Computed values

HSE06 gives olivine-type NaTmGeO4 (remark: 4f levels left out) a theoretical least direct gap of 5.67 eV. HSE06 predicts that IrP3O9 (Cc) has a theoretical least direct gap of 4.35 eV, a theoretical band gap with spin-orbit coupling of 4.19 eV and a theoretical least direct gap with spin-orbit coupling of 4.21 eV. HSE06 predicts that Gd(OH)Se (P21/m, No. 11) has a theoretical least direct gap of 3.79 eV. HSE06 predicts that cubic RuSe2 has a theoretical least direct gap of 1.40 eV and a theoretical band gap with spin-orbit coupling of 1.25 eV. When RuSe2 (Pa-3) is measured, the optical gap is 1.0 eV (298 K). HSE06 gives the cerium copper magnesium sulfide CeCuMgS3 (P21/m, No. 11) a theoretical least direct gap of 1.62 eV. HSE06 predicts that Fr3La(AsO4)2 (P-3m1, No. 164) has a theoretical least direct gap of 5.52 eV, a theoretical band gap with spin-orbit coupling of 5.48 eV and a theoretical least direct gap with spin-orbit coupling of 5.48 eV. HSE06 gives C6H7ClN2O3 (P21/c, No. 14) a theoretical least direct gap of 3.17 eV and a theoretical band gap with spin-orbit coupling of 3.12 eV. HSE06 predicts that BaGe(AsO4)2 (C2/m) has a theoretical least direct gap of 5.17 eV and a theoretical band gap with spin-orbit coupling of 5.09 eV. HSE06 gives CaMg2SbAs (P3m1) a theoretical least direct gap of 1.72 eV, a theoretical band gap with spin-orbit coupling of 1.36 eV and a theoretical least direct gap with spin-orbit coupling of 1.52 eV. HSE06 gives BaBr2·H2O (Pnma) a theoretical least direct gap of 5.66 eV, a theoretical band gap with spin-orbit coupling of 5.52 eV and a theoretical least direct gap with spin-orbit coupling of 5.52 eV. HSE06 predicts that C20H26Cl6N6O4Pu (P-1, No. 2) has a theoretical least direct gap of 2.71 eV, a theoretical band gap with spin-orbit coupling of 2.34 eV and a theoretical least direct gap with spin-orbit coupling of 2.34 eV. r²SCAN+rVV10 predicts that C7H10CuN2O6 (P-1, No. 2) has a theoretical least direct gap of 1.75 eV. r²SCAN+rVV10 predicts that CsPdPS4 (I4/mcm, No. 140) has a theoretical least direct gap of 1.79 eV. r2SCAN gives the calcium zirconium oxide CaZrO3 (Cmcm, No. 63) a theoretical least direct gap of 4.17 eV. r²SCAN+rVV10 gives C28H20Cl8N4O10 (P-1) a theoretical least direct gap of 1.82 eV. HSE06 predicts that C9H8ClNO3 (P-1, No. 2) has a theoretical least direct gap of 4.25 eV and a theoretical band gap with spin-orbit coupling of 4.11 eV.